Compound  Space group  Method  Result
LiGaC  F-43m, cubic  PET-OMAD-S (machine-learned potential)  G_VRH 118.3 GPa; Young's modulus E in the Hill approximation 270.9 GPa; C11 325.9 GPa; C12 27.62 GPa; C44 101.3 GPa; Poisson's ratio from the Hill-averaged bulk and shear moduli 0.145
BaSrHfSnO6  P4/nmm, tetragonal  DFT-PBEsol  G_VRH 101.6 GPa; Young's modulus E in the Hill approximation 252.7 GPa; energy difference ΔE with respect to the F-43m ordered configuration 13.01 meV per atom
Cu4PAs  P4mm, tetragonal  MACE-MPA-0 (machine-learned potential)  G_VRH 25.56 GPa; Young's modulus E in the Hill approximation 71.60 GPa; C11 166.2 GPa; C12 87.29 GPa; C13 97.26 GPa; C33 188.1 GPa
YScInN3  P3m1, trigonal  PET-OMat-S (machine-learned potential)  G_VRH 91.58 GPa; Young's modulus E in the Hill approximation 231.2 GPa; C11 315.9 GPa; C12 99.39 GPa; C13 81.18 GPa; C33 305.6 GPa